DFT results

Q: What does DFT-LDA give for CdInGaSnAs4 (I-4)?
A: The mixing energy relative to CdIn2SnAs4 and CdGa2SnAs4 in the I-42m structure is -2.281 meV per atom.